Simulation summary

Sb2OTe2 [C2/m], sheet, 2 layers / HSEsol / computed band gap: 0.78 eV
WMo [Cmmm], (100) surface, 11.1 Å film / vdW-DF-cx / work function: 3.51 eV
ordered Mg2Si0.5Ge0.5 [R-3m], neutral antisite germanium on the silicon sublattice (GeSi), +1.6% biaxial strain in the (0001) plane (cubic {111}), 24-atom supercell, referenced to the pure elements / AM05 (remark: doubtful: it includes the strain energy of another functional's geometry) / defect formation energy: -0.37 eV
BiAsSb2Se3Te3 [Pm] / PBE+D3(BJ) / mean distance from Bi to its 6 nearest neighbours: 2.982 Å / mean distance from As to its 6 nearest neighbours: 2.835 Å
YNbSe4 [P2/m], 2D form, 2 ML / PBE+D3(BJ) / cleavage energy: 0.52 J/m²
monoclinic CuF2, (010) facet, 11.6 Å thick film / PBEsol / work function: 7.27 eV
HfZr2N3 [Immm], (001) surface, 14.4 Å film / PBEsol / computed band gap: 0.00 eV
Co5NiCu2 [P2/m] / PBEsol / density of states within about 0.4 eV of the Fermi level: 0.989 states/eV per atom / spin polarisation near the Fermi level: -66.58 % / largest spin moment on one atom: 1.719 μB / energy of mixing from Ni3Cu and Co3Cu in the R-3m structure: 11.11 meV/atom
BaTeS2 [P-421m], (100) surface, 14.4 Å film / PBE (remark: doubtful: it includes the strain energy of another functional's geometry) / surface energy: 0.31 J/m²
RuPd2NiGe2 [P-4m2], (001) facet, 13.0 Å thick film / r2SCAN / work function: 4.67 eV
Ca2PbO4 [Pbam] / r2SCAN+rVV10 / energy of formation: -2.43 eV per atom
TiAl3O6 [R3] / PBEsol / lattice constant a: 4.874 Å / lattice constant c: 13.22 Å / density: 4.117 g/cm³ / mean distance to the nearest neighbour: 1.880 Å / mean distance from Al to its 6 nearest neighbours: 1.928 Å
ordered Ga0.5Al0.5Sb [Cm], neutral gallium vacancy (VGa), in-plane strain: -1% biaxial, plane: (11-20), cell size: 32 atoms, μi = μi(pure element) / PET-MAD-S 1.6 (machine-learned potential) / defect formation energy: 2.51 eV
Mg2GeSiO6 [R3], In substituting for Ge, 1 in 4 / PBE / lattice constant a: 4.962 Å / lattice constant c: 13.77 Å / mean distance from the doped site to its 6 nearest neighbours: 2.135 Å / change in volume per atom: 2.494 %
ordered W0.25Mo0.75 [P4/mmm], (110) facet, 4.5 Å thick film / PBE / surface energy: 2.80 J/m²
ordered Ge0.5Si0.5O2 [P21], (001) facet, 21.1 Å thick film / PBEsol / computed band gap: 2.82 eV
Cu2PdSn [P21/m] / PBEsol / density of states within about 0.2 eV of the Fermi level: 0.352 states/eV per atom
B3NP2 [Imm2], (100) surface, 4.5 Å film / MACE-MPA-0 (machine-learned potential) / surface energy: 1.15 J/m²
wurtzite AlN [P63mc], (10-10) surface, 10.8 Å film / r2SCAN+rVV10 / electron affinity: 2.78 eV [measured: AlN (P63mc): electron affinity 1.9 eV]
GeSc2Te4 [I-4m2], (100) facet, 14.6 Å thick film / r2SCAN (remark: doubtful: it includes the strain energy of another functional's geometry) / surface energy: 0.28 J/m²
Sb4Se2STe3 [Cm] / PBEsol / density: 6.279 g/cm³ / mean distance to the nearest neighbour: 2.750 Å / lattice constant a: 18.32 Å / lattice constant b: 4.171 Å / lattice constant c: 7.414 Å / β of the conventional cell: 98.23 °
TiTaSi4 [Amm2], neutral antisite tantalum on the silicon sublattice (TaSi) (site 3 of 4), 30-atom supercell, referenced to the pure elements / MACE-MPA-0 (machine-learned potential) / defect formation energy: 1.75 eV
InS [P63/mmc] / PBE+D3(BJ) / lattice constant a: 3.869 Å / lattice constant c: 16.12 Å / density: 4.667 g/cm³ / mean distance to the nearest neighbour: 2.528 Å / mean spacing of the layers: 8.061 Å [measured: InS (orthorhombic, Pnnm): density 5.2 g/cm³ (298 K)]
ScCoTe [P-43m] / PBEsol / lattice constant a: 6.122 Å